* Pd5Pt [P-62m], at the lattice parameters of Pd5Ni: EAM (force field) incompressibility 242 GPa
* As2La2Ni2SiSn [P4mm]: PET-OMat-S (machine-learned potential) incompressibility 73 GPa
* SSe3Sr4 [Cmmm]: PET-OMAD-S (machine-learned potential) incompressibility 48 GPa
* AlMgPt2 [P4/mmm]: GGA-PBEsol incompressibility 160 GPa
* Mo2FeGaN [P4/mmm], on the lattice of Cr2FeGaN: GGA-PBEsol incompressibility 487 GPa
* AsOYZn [P4/nmm]: MACE-MPA-0 (machine-learned potential) incompressibility 90 GPa
* Ba2MgSeO6 [Fm-3m]: GGA-PBEsol incompressibility 130 GPa
* GaPdZr6 [Pm-3]: MACE-MPA-0 (machine-learned potential) incompressibility 103 GPa
* BrCsGeO6 [P312]: r²SCAN incompressibility 64 GPa
* LaRuSnSi [P21/m], on the lattice of LaRuGeSi: MACE-MPA-0 (machine-learned potential) incompressibility 160 GPa
* FeGe2ScTa [C2/m], at the lattice parameters of ScZrFeGe2: r²SCAN incompressibility 108 GPa
* OPb2V6 [P-3m1]: PET-MAD-S 1.6 (machine-learned potential) incompressibility 133 GPa